DFT results

Within PET-MAD-S 1.6 (machine-learned potential), C1 Hf2 N4 Ti3 (space group I4mm, no. 107) is found to have a shear modulus (VRH average) of 152.5 GPa, an aggregate Young's modulus Y (VRH) of 376.2 GPa, an elastic constant C11 of 441.4 GPa, an elastic constant C12 of 193.6 GPa, an elastic constant C13 of 96.56 GPa and an elastic constant C33 of 464.4 GPa.

Within DFT (r2SCAN), scheelite-type YAsO4 (space group I41/a) is found to have a shear modulus (VRH average) of 76.82 GPa, an aggregate Young's modulus Y (VRH) of 198.8 GPa, an elastic constant C11 of 279.4 GPa, an elastic constant C12 of 131.8 GPa, an elastic constant C13 of 101.5 GPa and an elastic constant C33 of 230.3 GPa.